DFT results

At the r2SCAN+rVV10 level, the band of the O-H stretch of hydrogen-bonded OH bonded to Si (the lower in wavenumber of 2 such; one mode per cell) at the reacting site after the step Mg-O-H* + Hf(NMe2)4 → Mg-O-Hf(NMe2)3* + HNMe2 (earlier: MgCp2 binds at O-H and loses Cp as CpH, then H2O replaces the grafted group's Cp with OH, releasing CpH) on α-cristobalite SiO2(101) with 4.9 single silanols per nm² (1.6 nm² cell) (remark: the product may have lower forms) shows an average length of the bonds undergoing the stretching vibration of 1.014 Å, a k∥ (Cartesian, interatomic, along the bond) of 28.1 eV/Å² and a H-bond contact distance between H and O of 1.54 Å.
According to r2SCAN+rVV10, the band of the symmetric Ru-O stretch of O bonded to C and three Ru (mixed with the motion of the slab's own bonds; skeletal bend at Ru bonded to O and 9 Ru; one mode per cell) at the reacting site before the step OMe* → O* + CH3* (earlier: OMe is adsorbed alone) on bare Ru(0001) surface (1.0 nm² cell) has an average length of the bonds undergoing the stretching vibration of 2.148 Å, a k∥ (Cartesian, interatomic, along the bond) of 5.2 eV/Å² and a proportion of the band due to the named motion of 59 %.
According to rev-vdW-DF2, the band of the S-H stretch of weakly hydrogen-bonded SH bonded to three Zn (one mode per cell) at the reacting site before the step S-H* + HfCl4 → S-HfCl3* + HCl on (110) face of zinc-blende ZnS covered with one H2S per outermost zinc atom, with one in three molecules dissociated into SH and H (1.2 nm² cell) has an average length of the bonds undergoing the stretching vibration of 1.366 Å.
According to rev-vdW-DF2, the band of the antisymmetric C-H stretch of CH3 bonded to Ir (2 modes per cell) at the reacting site before the step Me* → CH2* + H* (earlier: Me is adsorbed alone) on bare Ir(111) (1.0 nm² cell) has an average length of the bonds undergoing the stretching vibration of 1.100 Å.
At the r2SCAN+rVV10 level, the band of the symmetric Hf-O stretch of OH bonded to two Hf (mixed with the bend of OH bonded to two Hf; Hf-O stretch of OH bonded to two Hf; 2 modes per cell) at the reacting site after the step O-H* + HfCl4 → O-HfCl3* + HCl on hydroxylated monoclinic HfO2(-111), with 2.3 terminal OH and 2.3 bridging OH per nm² (1.3 nm² cell) (remark: the product may have lower forms) shows an average length of the bonds undergoing the stretching vibration of 2.116 Å and a k∥ (Cartesian, interatomic, along the bond) of 6.4 eV/Å².
According to DFT (PBEsol), the band of the Hf-Cl stretch of Cl bonded to Hf (mixed with the Hf-N stretch of NH2 bonded to Hf and Si; one mode per cell) at the reacting site after the step N-H* + HfCl4 → N-HfCl3* + HCl on amorphous Si3N4 surface terminated with 4.3 NH2 and 4.3 NH groups per nm² (1.2 nm² cell) (remark: one small patch, and a learned potential made the glass; the product may have lower forms) has an average length of the bonds undergoing the stretching vibration of 2.335 Å.
According to r2SCAN+rVV10, the band of the Ga-O stretch of OH bonded to Ga (mixed with the bend of OH bonded to two Zn; the lower in wavenumber of 2 such; 2 modes per cell) at the reacting site before the step O-H* + WF6 → O-WF5* + HF on amorphous InGaZnO4 surface model (OH coverage = 6.9 nm⁻²) (1.2 nm² cell) (remark: one small patch, and a learned potential made the glass) has an average length of the bonds undergoing the stretching vibration of 1.824 Å, a k∥ (Cartesian, interatomic, along the bond) of 16.5 eV/Å² and a proportion of the band due to the named motion of 49 %.
At the r2SCAN+rVV10 level, the band of the Ge-C stretch of CH3 bonded to Ge (one mode per cell) at the reacting site after the step SiH3CH3(g) → SiH3* + CH3* (at the two atoms of one dimer (bare Ge and bare Ge)) on otherwise H-terminated Si(001)-2×1 (2.4 nm² cell) (remark: the product may have lower forms) shows an average length of the bonds undergoing the stretching vibration of 1.969 Å and a k∥ (Cartesian, interatomic, along the bond) of 11.5 eV/Å².
At the rev-vdW-DF2 level, the band of the symmetric C-H stretch of CH2 bonded to C and three Mo (one mode per cell) at the reacting site before the step Et* + H* → C2H6 (earlier: C2H6 dissociates at a bond to H) on bare Mo(110) surface (1.1 nm² cell) shows an average length of the bonds undergoing the stretching vibration of 1.135 Å.
At the rev-vdW-DF2 level, the band of the O-H stretch of hydrogen-bonded OH bonded to two Al (one mode per cell) at the reacting site before the step Ru(chd)(CO)3 → Ru(chd)(CO)2* + CO (chd = 1,3-cyclohexadiene) on hydroxylated α-Al2O3(0001) surface with 15.3 bridging OH groups per nm² (1.4 nm² cell) shows an average length of the bonds undergoing the stretching vibration of 0.986 Å.
According to HSE06-D3(BJ), the band of the antisymmetric Al-N stretch of NH bonded to three Al (one mode per cell) at the reacting site before the step O-H* + HfCl4 → O-HfCl3* + HCl on AlN(10-10) surface with each top-layer Al capped by one OH and each top-layer N by one H (0.9 nm² cell) has an average length of the bonds undergoing the stretching vibration of 1.894 Å.
According to r2SCAN+rVV10, the band of the C-H stretch of CH bonded to two C and Ta (one mode per cell) at the reacting site after the step RuCp2 → Ru(C5H5)* + C5H5* on bare Ta(110) surface (1.2 nm² cell) (remark: the product may have lower forms) has an average length of the bonds undergoing the stretching vibration of 1.082 Å and a k∥ (Cartesian, interatomic, along the bond) of 33.5 eV/Å².